With BEEF-vdW, we obtain for SnGaZn4Y6 [C2/m] an atomic volume of 24 A^3/atom.